Computed values

Formula, Symmetry, Method, Remark, Maximum zone-center phonon frequency (no LO-TO splitting) [1/cm]
Tl₂CdF₄, I4/mmm, PET-MAD-S 1.6 (machine-learned potential), without LO-TO splitting, 434